First-principles data

Compound	Symmetry	Case	Method	Result
InAuO	Cmme	at 9 gigapascals	r²SCAN	longest In–neighbour distance in the first coordination sphere 2.251 Å; volume strain ε_V -14.61 %
ordered InP0.25Sb0.75	Cm	+1.6% equibiaxial strain in (010)	PBEsol	longest In–neighbour distance in the first coordination sphere 2.899 Å; (010) out-of-plane strain -1.064 %
InAl5P2As4	Pmm2	-2.4% biaxial strain in the (010) plane	PBEsol	longest In–neighbour distance in the first coordination sphere 2.558 Å; (010) out-of-plane strain 1.771 %
ScInN2	C2/m	-1% biaxial strain in the (001) plane	PBEsol	longest In–neighbour distance in the first coordination sphere 2.327 Å; (001) out-of-plane strain 0.651 %
In2Al2AsPSb2	Pmm2	ε_[100] = -4.5%, uniaxial	PBE	longest In–neighbour distance in the first coordination sphere 2.795 Å; mean lateral strain ε_lat 1.324 %
YSc3InN5	Cm	-1% biaxial strain in the (010) plane	PBEsol	longest In–neighbour distance in the first coordination sphere 2.370 Å; (010) out-of-plane strain 0.553 %
In3GaPAs3	Pm	-1.2% equibiaxial strain in (100)	PBEsol	longest In–neighbour distance in the first coordination sphere 2.631 Å; (100) out-of-plane strain 1.266 %
ordered In0.5Al0.5N	Cm	ε_[100] = -1.5%, uniaxial	LDA	longest In–neighbour distance in the first coordination sphere 2.151 Å; mean lateral strain ε_lat 0.436 %
InGaS3	C2/m	+1% biaxial strain in the (001) plane	r²SCAN	longest In–neighbour distance in the first coordination sphere 2.907 Å; (001) out-of-plane strain -0.555 %
AuAg9In2	Cmmm	at 6 gigapascals	r²SCAN	longest In–neighbour distance in the first coordination sphere 2.942 Å; volume strain ε_V -5.031 %
Y2In2AlN5	Imm2	at 9 gigapascals	PBE	longest In–neighbour distance in the first coordination sphere 2.402 Å; volume strain ε_V -4.779 %
Ag3CuIn4	Pmm2	-0.75% equibiaxial strain in (001)	r²SCAN	longest In–neighbour distance in the first coordination sphere 3.453 Å; (001) out-of-plane strain 1.134 %